Crystal & System & Theory & Remark & Lowest unoccupied level of the slab (after the step, with any gaseous product gone, relative to vacuum) [eV] \\
\hline
Si(100)-(2×1), with one OH and one H on each dimer, and every OH on the same side of the row & reaction O-H* + SiCl4 → O-SiCl3* + HCl (first ligand exchange), 1.18 nm² cell & HSE06-D3(BJ)//r2SCAN+rVV10 & its k-points omit Γ, so the gap may be too wide & -3.45 \\
H-covered Ge(110) with one adatom bound to each topmost Ge & etch step (*Ge)(*GeH)2GeH + HF(g) → (*Ge)(*GeH)2GeF + H2(g) (HF replacing H), 1.36 nm² cell & HSE06-D3(BJ)//r2SCAN+rVV10 & its k-points omit Γ, so the gap may be too wide & -2.88 \\